crystal; symmetry; functional; result
6H-perovskite Ru2BiBa3O9; -; r²SCAN; "electron density of states mass 20 m_e; effective density of conduction states at 300 K 2.2e+21 per cm³; distance to the next conduction band of its spin 0.00 eV; hole mass 12 m_e; hole density of states mass 12 m_e; effective density of valence states at 300 K 1e+21 per cm³"
trigonal cadmium neptunium titanium oxide CdNpTiO6; No. 163; r²SCAN; "electron density of states mass 1.8 m_e; effective density of conduction states at 300 K 6e+19 per cm³; distance to the next conduction band of its spin 0.09 eV; distance to the conduction bottom of the other spin 0.13 eV; hole mass 30 m_e; hole density of states mass 18 m_e"
monoclinic Sr2GeO4 (strontium orthogermanate); No. 11; r²SCAN; "electron density of states mass 0.44 m_e; effective density of conduction states at 300 K 7.2e+18 per cm³; distance to the next conduction band 2.00 eV; hole mass 3.0 m_e; hole density of states mass 6.2 m_e; effective density of valence states at 300 K 3.9e+20 per cm³"
rhombohedral aluminum chromium vanadium sulfide AlCr2VS6; No. 146; r²SCAN; "electron density of states mass 3.2 m_e; effective density of conduction states at 300 K 1.4e+20 per cm³; distance to the next conduction band of its spin 0.40 eV; distance to the conduction bottom of the other spin 0.62 eV; hole mass 2.5 m_e; hole density of states mass 6.0 m_e"
monoclinic Bi2Ca2O2Se3; No. 12; r²SCAN; "electron density of states mass 0.87 m_e; effective density of conduction states at 300 K 2e+19 per cm³; distance to the next conduction band 1.27 eV; hole mass 0.37 m_e; hole density of states mass 0.48 m_e; effective density of valence states at 300 K 8.3e+18 per cm³"
K2LiBi; Cmcm; r²SCAN+rVV10; "electron density of states mass 0.14 m_e; effective density of conduction states at 300 K 1.4e+18 per cm³; distance to the next conduction band 0.75 eV; hole mass 2.1 m_e; hole density of states mass 2.7 m_e; effective density of valence states at 300 K 1.1e+20 per cm³"
monoclinic rubidium magnesium bromide Rb2Mg3Br8; No. 12; r²SCAN+rVV10; "electron density of states mass 0.36 m_e; effective density of conduction states at 300 K 5.5e+18 per cm³; distance to the next conduction band 1.51 eV; hole mass 3.9 m_e; hole density of states mass 8.1 m_e; effective density of valence states at 300 K 5.8e+20 per cm³"
monoclinic C4H14Br4N2Sn; No. 14; r²SCAN+rVV10; "electron density of states mass 3.0 m_e; effective density of conduction states at 300 K 1.3e+20 per cm³; distance to the next conduction band 0.00 eV; hole mass 9.1 m_e; hole density of states mass 9.1 m_e; effective density of valence states at 300 K 6.9e+20 per cm³"
Sr2BiInS5; Cmc21; r²SCAN+rVV10; "electron density of states mass 0.35 m_e; effective density of conduction states at 300 K 5.2e+18 per cm³; distance to the next conduction band 0.33 eV; hole mass 0.79 m_e; hole density of states mass 1.3 m_e; effective density of valence states at 300 K 3.6e+19 per cm³"
C8H2O4F4·2H2O; P21/c; r²SCAN+rVV10; "electron density of states mass 12 m_e; effective density of conduction states at 300 K 1.1e+21 per cm³; distance to the next conduction band 0.00 eV; hole mass 6.0 m_e; hole density of states mass 6.6 m_e; effective density of valence states at 300 K 4.3e+20 per cm³"
tetragonal thallium mercury tin telluride Tl2HgSnTe4; No. 121; r²SCAN+rVV10; "electron density of states mass 0.40 m_e; effective density of conduction states at 300 K 6.3e+18 per cm³; distance to the next conduction band 1.76 eV; hole mass 0.42 m_e; hole density of states mass 0.48 m_e; effective density of valence states at 300 K 8.3e+18 per cm³"
monoclinic europium hafnium fluoride EuHfF7; No. 4; r²SCAN; "electron density of states mass 14 m_e; effective density of conduction states at 300 K 1.3e+21 per cm³; distance to the next conduction band of its spin 0.00 eV; distance to the conduction bottom of the other spin 3.74 eV; hole density of states mass 24 m_e; effective density of valence states at 300 K 3e+21 per cm³"
rhombohedral aluminum sulfide Al7S10; No. 155; r²SCAN; "electron density of states mass 1.8 m_e; effective density of conduction states at 300 K 5.9e+19 per cm³; distance to the next conduction band 0.15 eV; hole mass 4.4 m_e; hole density of states mass 9.2 m_e; effective density of valence states at 300 K 7e+20 per cm³"
CuPO3F; P-1; r²SCAN; "electron density of states mass 13 m_e; effective density of conduction states at 300 K 1.1e+21 per cm³; distance to the next conduction band of its spin 0.01 eV; hole mass 41 m_e; hole density of states mass 16 m_e; effective density of valence states at 300 K 1.6e+21 per cm³"
monoclinic ZrCu2Se2S; No. 12; r²SCAN; "electron density of states mass 1.2 m_e; effective density of conduction states at 300 K 3.1e+19 per cm³; distance to the next conduction band 0.52 eV; hole mass 0.69 m_e; hole density of states mass 1.1 m_e; effective density of valence states at 300 K 2.9e+19 per cm³"
monoclinic CuFe3P4O16; No. 6; r²SCAN+U; "electron density of states mass 4.4 m_e; effective density of conduction states at 300 K 2.3e+20 per cm³; distance to the next conduction band of its spin 0.02 eV; hole mass 6.0 m_e; hole density of states mass 4.5 m_e; effective density of valence states at 300 K 2.4e+20 per cm³"
orthorhombic I3Cl; No. 36; r²SCAN+rVV10; "electron density of states mass 4.4 m_e; effective density of conduction states at 300 K 2.3e+20 per cm³; distance to the next conduction band 0.53 eV; hole mass 2.0 m_e; hole density of states mass 4.0 m_e; effective density of valence states at 300 K 2e+20 per cm³"
tetragonal NbCu2NdBa2O8; No. 123; r²SCAN; "electron density of states mass 1.7 m_e; effective density of conduction states at 300 K 5.7e+19 per cm³; distance to the next conduction band of its spin 0.00 eV; hole mass 0.65 m_e; hole density of states mass 3.4 m_e; effective density of valence states at 300 K 1.5e+20 per cm³"
SmCrO4; I4122; r²SCAN+U; "electron density of states mass 6.1 m_e; effective density of conduction states at 300 K 3.8e+20 per cm³; distance to the next conduction band of its spin 0.16 eV; distance to the conduction bottom of the other spin 0.64 eV; hole mass 7.4 m_e; hole density of states mass 11 m_e"
orthorhombic ZrBrCl2; No. 38; r²SCAN+rVV10; "electron density of states mass 2.8 m_e; effective density of conduction states at 300 K 1.2e+20 per cm³; distance to the next conduction band 0.15 eV; hole mass 0.24 m_e; hole density of states mass 4.5 m_e; effective density of valence states at 300 K 2.4e+20 per cm³"
Cr2VMoO6; R3; r²SCAN+U; "electron density of states mass 14 m_e; effective density of conduction states at 300 K 1.3e+21 per cm³; distance to the next conduction band of its spin 1.25 eV; distance to the conduction bottom of the other spin 0.42 eV; hole mass 6.3 m_e; hole density of states mass 12 m_e"
orthorhombic Bi6O7Cl3F; No. 62; r²SCAN; "electron density of states mass 1.4 m_e; effective density of conduction states at 300 K 4.2e+19 per cm³; distance to the next conduction band 0.00 eV; hole mass 3.4 m_e; hole density of states mass 4.6 m_e; effective density of valence states at 300 K 2.4e+20 per cm³"
orthorhombic thallium copper iodide Tl2CuI3; No. 58; r²SCAN+rVV10; "electron density of states mass 0.26 m_e; effective density of conduction states at 300 K 3.4e+18 per cm³; distance to the next conduction band 0.21 eV; hole mass 3.2 m_e; hole density of states mass 4.8 m_e; effective density of valence states at 300 K 2.7e+20 per cm³"
cubic potassium vanadium telluride K3VTe4; No. 217; r²SCAN+rVV10; "electron density of states mass 1.7 m_e; effective density of conduction states at 300 K 5.5e+19 per cm³; distance to the next conduction band 0.00 eV; hole mass 0.75 m_e; hole density of states mass 1.6 m_e; effective density of valence states at 300 K 4.9e+19 per cm³"
orthorhombic RhCuSiS4; No. 74; r²SCAN; "electron density of states mass 1.3 m_e; effective density of conduction states at 300 K 3.7e+19 per cm³; distance to the next conduction band 0.00 eV; hole mass 1.2 m_e; hole density of states mass 1.8 m_e; effective density of valence states at 300 K 6e+19 per cm³"
CsInO2; I-42d; r²SCAN; "electron density of states mass 0.36 m_e; effective density of conduction states at 300 K 5.5e+18 per cm³; distance to the next conduction band 3.06 eV; hole mass 4.1 m_e; hole density of states mass 4.7 m_e; effective density of valence states at 300 K 2.6e+20 per cm³"
CsCr3O8; Pnma; r²SCAN+U; "electron density of states mass 7.5 m_e; effective density of conduction states at 300 K 5.1e+20 per cm³; distance to the next conduction band of its spin 0.00 eV; hole mass 29 m_e; hole density of states mass 17 m_e; effective density of valence states at 300 K 1.8e+21 per cm³"
monoclinic C2H12FN6O3P; No. 8; r²SCAN+rVV10; "electron density of states mass 1.0 m_e; effective density of conduction states at 300 K 2.5e+19 per cm³; distance to the next conduction band 0.17 eV; hole mass 3.4 m_e; hole density of states mass 4.5 m_e; effective density of valence states at 300 K 2.4e+20 per cm³"
triclinic C23H18Ag2N12; No. 1; r²SCAN+rVV10; "electron density of states mass 18 m_e; effective density of conduction states at 300 K 1.9e+21 per cm³; distance to the next conduction band 0.01 eV; hole mass 8.6 m_e; hole density of states mass 7.0 m_e; effective density of valence states at 300 K 4.6e+20 per cm³"
orthorhombic AgLaCaSe2S; No. 63; r²SCAN+rVV10; "electron density of states mass 1.1 m_e; effective density of conduction states at 300 K 3.1e+19 per cm³; distance to the next conduction band 0.08 eV; hole mass 1.2 m_e; hole density of states mass 1.1 m_e; effective density of valence states at 300 K 2.9e+19 per cm³"
C3H9BF3P; P21/m; r²SCAN+rVV10; "electron density of states mass 1.9 m_e; effective density of conduction states at 300 K 6.7e+19 per cm³; distance to the next conduction band 0.11 eV; hole mass 2.3 m_e; hole density of states mass 6.3 m_e; effective density of valence states at 300 K 4e+20 per cm³"
orthorhombic AgPSe2; No. 19; r²SCAN+rVV10; "electron density of states mass 1.8 m_e; effective density of conduction states at 300 K 6.2e+19 per cm³; distance to the next conduction band 0.00 eV; hole mass 0.63 m_e; hole density of states mass 1.2 m_e; effective density of valence states at 300 K 3.4e+19 per cm³"